{"formula": "orthorhombic TaPd2 intermetallic", "sg": "No. 71", "case": "(001) face, outermost layer Pd, subsurface Ta", "xc": "DFT-r2SCAN", "half the trace of the surface stress tensor (tensile positive) [N/m]": 2.7}
{"formula": "3C-SiC", "case": "Zn_Si defect", "xc": "DD-RSH-CAM", "full width at half maximum of the emission band at 300 K for electron capture at charge 0 [eV]": 0.37}
{"formula": "pyrochlore Bi2Ir2O7", "case": "dilute Co solute", "xc": "DFT-r2SCAN", "remark": "it replaces Bi; with a chemical potential of -1.61 eV for the replaced atom", "solution enthalpy referenced to the pure solute element [eV]": -1.67}
{"formula": "orthorhombic chromium nickel silicide CrNiSi", "sg": "No. 62", "case": "dilute Hf solute", "xc": "DFT-r2SCAN", "remark": "it replaces Cr", "E_sol at the solubility limit [eV]": 0.51, "volume change [Å³ per solute atom]": 7.6}
{"formula": "Al3BC3", "sg": "No. 166", "case": "random alloy", "xc": "DFT-r2SCAN", "remark": "The cell didn't keep the structure that is given, since its atoms lie 0.30 Å (rms) from their sites, so its values are those of a distorted form", "avg. interatomic distance for bonded Al–C pairs [Å]": 1.96, "avg. interatomic distance for bonded B–C pairs [Å]": 1.65}
{"formula": "ordered inverse spinel Mg2SnO4", "sg": "No. 91", "case": "(100) face, outermost layer Mg (out of Mg2O2), subsurface 2 O", "xc": "DFT-r2SCAN", "surface relaxation Δz of the outer Mg atoms (relative to the slab center, outward positive) [Å]": 0.21}
{"formula": "Hf3IrCu2Al3", "sg": "P-62m", "case": "(0001) surface, ending in Cu2Al3 over Hf3Ir", "xc": "DFT-r2SCAN", "work function φ [eV]": 4.7}
{"formula": "scheelite SrWO4", "case": "V_Sr^× defect, Sr-rich", "xc": "DFT-r2SCAN", "defect formation energy [eV]": 11.9}
{"formula": "hexagonal GaTe", "sg": "P63/mmc", "case": "interstitial H", "xc": "r2SCAN+rVV10 with HSE06 band edges", "(1+/1−) charge transition level above the VBM [eV]": 0.26, "(1+/1−) charge transition level below the CBM [eV]": 0.64}
{"formula": "monoclinic Ba3Si2As4", "sg": "No. 15", "case": "self-trapped electron", "xc": "r2SCAN+rVV10", "remark": "no self-trapped carrier was found", "self-trapping energy EST [eV]": 0.00}
{"formula": "β-ZnMoO4", "case": "(111) face, outermost layer O, subsurface O, from the bulk band edges", "xc": "DFT-HSE06", "ionization potential (IP) [eV]": 8.6}
{"formula": "monoclinic Ge4SeS3", "sg": "No. 6", "case": "(103) face, outermost layer Ge, subsurface half a plane of S, GeSe (out of GeSeS) and Ge, from the bulk band edges", "xc": "r2SCAN+rVV10", "electron affinity (EA) [eV]": 4.0}